DFT results

Task: estimate the r2SCAN result for TiLiO2 (001) [I4_1/amd, #141] (6.3 Å thin film) (remark: doubtful).
Answer: work function Φ 2.16 eV